[r2SCAN meta-GGA] Sc₃MgCu₄ (P4/mmm): V/N = 16.6 Å³/atom